First-principles data

Formula, Space group, Functional, E_f [eV per atom], experiment
CoPtNi, Imm2, GGA-PBE, -0.08, -
Cu3Sn, P63/mmc, r²SCAN, 0.03, "Cu3Sn (orthorhombic Cu3Ti type, Pmmn): formation enthalpy = -32.8 kJ/mol"
In₃Ga₂P₅, Imm2, DFT-LDA, -0.28, -
MgSn3Se4, Pm-3m, WC, -0.66, -